First-principles data

We ran GGA-PBEsol on Cu8Li (space group I4/mmm, no. 139) and found that its D(E) averaged from about 0.2 eV below to about 0.2 eV above EF is 0.306 states/eV per atom, its Voigt–Reuss–Hill shear modulus is 53.12 GPa, its Hill Young's modulus EH is 141.4 GPa, its C11 is 239.4 GPa, its C12 is 62.77 GPa and its C13 is 118.2 GPa.
We ran vdW-DF-cx on Mg4SrY3 (space group P4/mmm, no. 123) and found that its ΔHf is -0.1 eV atom⁻¹.
When CsPbCoH6 (space group Cm) is calculated with r²SCAN, the ΔHf is -0.1 eV atom⁻¹.
We ran B3PW91 on α-SrSiO3 (space group C2/c) and found that its calculated electronic band gap is 6.8 eV.
When Be2Cd3Se3Te2 (space group R3m, no. 160) is calculated with r²SCAN, the hole effective mass (harmonic mean over directions) is 0.334 m0.
We ran GGA-PBEsol on SnTi3 (space group Cmcm, no. 63) (-4.5% biaxial strain in the (001) plane) and found that its volume per atom is 16 A^3/atom.
We ran v2-sregTM on C2CaMn2 (space group Fddd, no. 70) (spins ferromagnetic) and found that its D(E) averaged from about 0.2 eV below to about 0.2 eV above EF is 0.445 states/eV per atom, its near-EF spin polarization is -47.63 % and its highest spin moment of any atom is 1.033 μ_B.
When Al3Fe2 (space group P-3m1, no. 164) is calculated with MACE-MPA-0 (machine-learned potential) (remark: not the ground state), the bulk modulus K is 113 GPa.
When Ag2GeS2Se2Sr (space group P1, no. 1) (-2% biaxial strain in the (010) plane) is calculated with r²SCAN, the calculated direct gap Eg,dir is 0.644 eV.
We ran GGA-PBEsol on TiPt2Al4 (space group R-3m) (-1.5% biaxial strain in the (11-20) plane) and found that its net magnetic moment μ is 0.1 μ_B/atom.
When AgAu3 (space group Pmm2, no. 25) is calculated with SevenNet-l3i5 (machine-learned potential), the ΔHf is 0.0 eV atom⁻¹.
We ran BLYP+D3 on BaCaSe3Zn (space group Cm, no. 8) and found that its calculated electronic band gap is 2.0 eV.
When Pd6Cu2B (space group Fm-3m) is calculated with WC, the calculated electronic band gap is 0.0 eV.
We ran PET-MAD-S 1.6 (machine-learned potential) on N4Sc3Zr (space group Pm-3m, no. 221) and found that its volume per atom is 11 A^3/atom.
When ScPd8 (space group I4/mmm) is calculated with SevenNet-0 (machine-learned potential), the bulk modulus K is 149 GPa.
When ordered ZnSe0.125Te0.875 (space group R3m, no. 160) is calculated with GGA-PBEsol, the volume per atom is 27 A^3/atom.
When Mg4SSn2Te5 (space group P3m1, no. 156) is calculated with HSE (remark: doubtful: it includes the strain energy of another functional's geometry), the ΔHf is -0.7 eV atom⁻¹.
We ran r²SCAN on TiNb2Ge2 (space group P4/mbm) (on the lattice of TiNb2Si2) and found that its D(E) averaged from about 0.2 eV below to about 0.2 eV above EF is 0.284 states/eV per atom.
We ran SCAN on Ti2Ni (space group I4/mcm) and found that its D(E) averaged from about 0.2 eV below to about 0.2 eV above EF is 1.416 states/eV per atom.
When BaO6SrTi2 (space group P4/mmm, no. 123) is calculated with PBEsol+U (remark: doubtful), the hole effective mass (harmonic mean over directions) is 1.111 m0.
When Ga2Ir4MgV (space group P4/mmm, no. 123) is calculated with LDA, the D(E) averaged from about 0.2 eV below to about 0.2 eV above EF is 0.816 states/eV per atom, the near-EF spin polarization is 67.59 %, the highest spin moment of any atom is 0.811 μ_B, the E_MCA (positive: easy axis, negative: easy plane) is 0.278 meV atom⁻¹, the volumetric magnetocrystalline anisotropy Kmc (positive for easy axis, negative for easy plane) is 3.291 MJ/m³ and the orbital contribution to the magnetic moment of the most magnetic element is 0.009 μ_B.
We ran PBEsol+SOC on CrLaO4 (space group I4_1/a, no. 88) (spins ferromagnetic) and found that its net magnetic moment μ is 0.2 μ_B/atom.
When BeHgSe4Zn2 (space group R3m, no. 160) is calculated with GGA-PBEsol, the bulk modulus K is 62 GPa.
When CrF2Sn2Te2 (space group P-4m2, no. 115) (+3% biaxial strain in the (001) plane) is calculated with r²SCAN (remark: not the ground state), the εzz (z normal to the (001) plane) is -3.440 %.